Computed values

| crystal | case | functional | remark | result |
|---|---|---|---|---|
| [SnF(OH)₂]⁻ anion in water | trigonal-pyramidal geometry, singlet state | B3LYP-D4/C-PCM with no outer waters | - | O-H bond distance (most positive H) 0.970 angstrom; zero-point energy (ZPE) 66.6 kJ mol⁻¹; coordination number of tin 3 |
| gas-phase dissociation Zr(NMe2)2(OH) → Zr(NMe2)(OH) + NMe2 | - | PBE0-D3(BJ)//ωB97X-D3(BJ) | not checked against measurements; a ground state's spin is unsure | bond dissociation energy at 0 K 3.91 eV |